Within harmonic transition-state theory on rev-vdW-DF2, the reaction HI* → H* + I* on Al-terminated Al3Ta(110) (remark: this method missed its lab check on barriers; no saddle, as the path falls straight to the products) is found to have a log10 of the forward rate constant in s⁻¹ (200 °C) of 13.0, a log10 of the forward rate constant in s⁻¹ (300 °C) of 13.1, a log10 of the forward rate constant in s⁻¹ (400 °C) of 13.1, a log10 of the backward rate constant in s⁻¹ (300 °C, per site at unit coverages) of 1.7 and a log10 of the reaction probability per collision from the gas (300 °C) of 0.0. Within r2SCAN meta-GGA, a suspended (111)-oriented film, 1.83 nm in thickness, of TiN (space group Fm-3m, cubic) (15 atomic layers, symmetric Ti termination) (remark: not checked against measurements; magnetic here, unlike the bulk, perhaps spuriously) is found to have an excess energy over the bulk crystal (0 K, surplus atoms referred to Ti metal) of 0.118 eV/atom and an excess energy per nominal surface area (0 K, surplus atoms referred to Ti metal) of 1.82 J/m². Mg(Zn)-V(Zn) in wurtzite ZnO (space group P63mc, hexagonal) (charge -1, spin 1/2, about Cs symmetry, nucleus: Zn with 4 O at 1.93 to 2.00 Å, 2.0 Å from the atom with the most spin, mean of 2 alike) was studied in r2SCAN on HSE06 geometries, where its quadrupole coupling eQVzz/h of ⁶⁷Zn equals 13.9 MHz and its net spin on the atom (in its Voronoi cell) equals 0.009 electrons. an isolated slab with 5 metal-atom layers built from bulk P21/c ZrO2 in the (-111) orientation (per face and per 44 Å² cell: 4 O exchanged, each for 2 F) was studied in r2SCAN+rVV10 (remark: not checked against measurements), where its mean bond length of F bound to 1 cation (at the surface) equals 1.88 Å, its mean Bader charge of F bound to 1 cation (at the surface) equals -0.64 e, its mean bond length of F bound to 2 cations (at the surface) equals 2.17 Å, its mean Bader charge of F bound to 2 cations (at the surface) equals -0.73 e, its mean bond length of F bound to 3 cations (at the surface) equals 2.24 Å and its mean Bader charge of F bound to 3 cations (at the surface) equals -0.79 e. Within HSE06-D3(BJ)//r2SCAN+rVV10, the reaction Al(dmae)2* + F* → Al vacancy + AlF(dmae)2(g) (dmae = 2-dimethylaminoethoxide) at a top Al atom (originally bonded to 3 O and 3 F) on (0001) surface of fluorinated α-Al2O3, 15.3 F atoms/nm² (1.37 nm² surface cell) (remark: not checked against measurements; a state may be metastable) is found to have a desorption energy of the etch product of 3.23 eV. Within rev-vdW-DF2, the reaction Ta(CH3)3Cl2(g) + 5 SiH2I2(g) → TaSi2(s) + 5/2 SiI4(g) + 1/2 SiCl2(g) + 3 H2(g) + 3 CH4(g) + HCl(g) (remark: this method missed its lab check, putting depositions too far uphill) is found to have an electronic reaction energy of -2.76 eV, a reaction free energy with each gas at 1 bar (200 °C) of -4.22 eV, a reaction free energy with each gas at 1 bar (300 °C) of -4.54 eV and a reaction free energy with each gas at 1 bar (400 °C) of -4.85 eV. Within DLPNO-CCSD(T)/CBS//B3LYP-D4 plus ωB97M-V/SMD solvation, Si-Si bond cleavage in Si(SiH3)3-SiH3 (a cluster model of silicon) by F⁻ in aqueous solution (1 M etchant, +3 explicit H2O, direct reaction, no adduct formed) (remark: this method missed its lab check; the change with temperature is unreliable) is found to have a log10 of the Eyring rate per bond in s⁻¹ (80 °C, 1 mol/L of etchant) of -9.8. wurtzite AlN co-doped with Mg (16.7% of cation sites) and Ti (16.7% of cation sites) ((0001) film, in-plane biaxial strain -2%, a single quasi-random Al32Mg8Ti8N48 configuration) was studied in DFT-LDA (remark: the same calculation in r2SCAN+rVV10 missed its lab check), where its electromechanical coupling kt² equals 6.7 %.